Crystal  Symmetry  Case  Theory  Remark  Result
otherwise hydrogen-terminated Si(001) 2x1 surface  -  reaction SiCl3* + H* → SiCl2* + HCl(g) (elimination from an adsorbed fragment; the group's Cl leaves with the other site's H, and its Si atom bonds to that site) at the two atoms of one dimer (Ge-SiCl3 and Ge-H), cell cross-section 2.36 nm² parallel to the surface  RPBE//r2SCAN+rVV10  not checked against measurements  activation barrier 2.37 eV; reverse barrier (from the adsorbed products) 0.63 eV
α-cristobalite SiO2(101) with 4.9 single silanols per nm²  -  surface O atom (bonded to H and Si, and to Hf of the adsorbate; level with the adsorbate-free surface's top heavy atom) beside the adsorbed product of the step Hf-O-H* + SiCl4 → Hf-O-SiCl3* + HCl (earlier: HfCl4 binds at O-H and loses Cl as HCl, then H2O replaces the grafted group's Cl with OH, releasing HCl (three times)), coverage 0.61 per nm²  r2SCAN+rVV10  the product may have lower forms  bond length O-H 0.97 Å; bond length O-Si 1.67 Å; bond length O-Hf (to the adsorbate) 2.35 Å
gaseous SnH(OMe)3⁺  -  doublet, cation of: hydridotrimethoxotin  ωB97X-D3(BJ)  -  lowest Hirshfeld spin population on one methoxo ligand 0.01; highest Hirshfeld spin population on one methoxo ligand 0.98
single gas-phase pair of neutral N and Ta atoms  -  lowest-lying state found, measured from the free-atom dissociation limit  scalar-relativistic PBE0  not checked against measurements; lacks spin-orbit coupling, which matters here  interaction energy (0.8 Å apart) 132.1 eV; interaction energy (0.9 Å apart) 73.89 eV; interaction energy (1 Å apart) 40.15 eV; interaction energy (1.1 Å apart) 20.34 eV; interaction energy (1.2 Å apart) 8.480 eV; interaction energy (1.3 Å apart) 1.203 eV
Au adatom on free-standing monolayer 2H-WS2  -  -  r2SCAN+rVV10 + spin-orbit coupling  such values missed their lab check  transition level above valence band (+1/0) 0.03 eV; transition level below conduction band (+1/0) 1.68 eV; transition level relative to the vacuum level (+1/0) -5.69 eV; transition level above valence band (0/-1) 1.71 eV; transition level below conduction band (0/-1) 0.00 eV; transition level relative to the vacuum level (0/-1) -4.01 eV
an isolated pair of neutral Fe and Sr atoms  -  lowest electronic state found, head-on collision, by centre-of-mass energy  scalar-relativistic MP2  not checked against measurements; less sure, as one determinant describes the pair poorly  distance of closest approach (at 300 eV) 0.799 Å; distance of closest approach (at 1000 eV) 0.582 Å
4H-SiC  P63mc  Ti on C's site, on the 2b site with 4 Si neighbours at a mean 1.88 Å  r2SCAN with HSE06 band edges  less sure for a partly filled d or f shell; a charge may not be stable; an unsure finite-size correction; the host's gap may be too narrow; this method missed its lab check  transition level above valence band (+3/+2) 0.27 eV; transition level below conduction band (+3/+2) 2.87 eV
diamond cubic Si  -  B-vacancy complex (BSi–VSi), defect charge -1, point group C3v  RPBE at r2SCAN's lattice  the ground state's spin is unsure  mean distance from B to 3 Si neighbours (for the defect's B, 64-site cell) 2.035 Å
*CH3CH2C(O)CHCHCHCH → *CH3CHC(O)CHCHCHCH + *H over Ir(111)  -  -  rev-vdW-DF2  -  C-H distance in the transition state (breaking bond) 1.41 Å; magnitude of the transition state's imaginary frequency (rigid slab) 552 cm-1; net Bader charge on the adsorbate in the transition state -0.57 e; zero-point correction to the forward barrier -0.14 eV
amorphous Ga-Zn mixed oxide with a molar Ga-to-Zn ratio of 5:1  -  Ga atom (bonded to 4 O; 2.33 Å from the defect) at interstitial H (charge -1; as a hydroxyl; nearest metals Ga at 2.3 Å, Zn at 2.8 Å, Ga at 3.0 Å, Ga at 3.1 Å and Ga at 3.1 Å)  LAK on r2SCAN geometries  such values missed their lab check; a learned potential made the glass; metals trap two of the electrons, and in HSE06 such forms are almost never as stable as charge +1  quadrupole coupling C_Q of ⁷¹Ga 17.0 MHz
cubic diamond (C)  -  Pt at a substitutional site (PtC), charge state -1, 3 unpaired electrons, free-carrier scattering neglected, defect concentration 1 × 10²⁰ cm⁻³  r2SCAN + T-matrix and Boltzmann transport  this method missed its lab check on dopants that give free carriers; leaves out scattering by the defect's spin or reorientation  mean phonon-defect scattering rate from the mass change alone (4 THz) 33 ns⁻¹; mean phonon-defect scattering rate from the mass change alone (6 THz) 1600 ns⁻¹; mean phonon-defect scattering rate from the mass change alone (8 THz) 210 ns⁻¹; mean phonon-defect scattering rate from the mass change alone (12 THz) 73 ns⁻¹; mean phonon-defect scattering rate from the mass change alone (16 THz) 53 ns⁻¹; mean phonon-defect scattering rate from the mass change alone (24 THz) 76 ns⁻¹
amorphous In-Ga-Zn oxide (In:Ga:Zn = 1:1:4)  -  O atom (bonded to 4 Zn; 3.38 Å from the defect) at interstitial H (charge +1; as a hydroxyl; nearest metals Zn at 2.3 Å, Zn at 2.5 Å, Zn at 2.5 Å, In at 2.6 Å and Ga at 2.7 Å)  r2SCAN meta-GGA  such values missed their lab check; a learned potential made the glass  quadrupole coupling C_Q of ¹⁷O -2.94 MHz; field-gradient asymmetry η 0.22
gas-phase reaction Y(triaz)3 → Y(triaz)2 + triaz  -  triaz: 1,3-diisopropyltriazenido  ωB97M-V//PBE0-D3(BJ)  not checked against measurements; the functionals disagree widely  bond dissociation enthalpy at 298 K 507.1 kJ/mol; Gibbs energy of reaction at 298 K and 1 bar 430 kJ/mol; Gibbs energy of reaction at 500 K and 1 bar 374 kJ/mol; Gibbs energy of reaction at 700 K and 1 bar 317 kJ/mol
the aqueous cleavage of the Si-Sn bond of SiF3-SnH3 (a cluster model of SiGeSn) by F⁻  -  3 further explicit waters, etchant at 1 mol/L, an alternative to the lowest path found, associative path  LC-ωPBE-D3(BJ)/SMD//B3LYP-D4  this method missed its lab check; rough, as a constrained structure stands in for a saddle  Gibbs energy barrier at 25 °C (largest rise from the reactants or any minimum reached first) 44.6 kJ/mol
(001) face of bare monoclinic HfO2  -  ordered monolayer of the sulfonic acid C4H10O3S (R-SO3H → RSO3* + H*, R = butyl, H* on a surface anion)  r2SCAN+rVV10 on rev-vdW-DF2 geometries  not checked against measurements; a small difference, which magnifies errors; at one density or more, includes a rearrangement of the surface  reaction energy per added molecule (on going from 2.53 to 3.79 per nm², negative if favourable) -3.0 eV
amorphous InGaZnO4 of low density (5.24 g/cm³)  -  O atom (bonded to 1 Ga and 2 Zn; 3.68 Å from the defect) at an O vacancy (charge 0; the missing O was bonded to 2 In and 2 Zn; nearest metals In at 1.8 Å, In at 2.2 Å, Zn at 2.5 Å and Zn at 2.6 Å)  HSE06 on r2SCAN geometries  such values missed their lab check; a learned potential made the glass  quadrupole coupling C_Q of ¹⁷O 5.27 MHz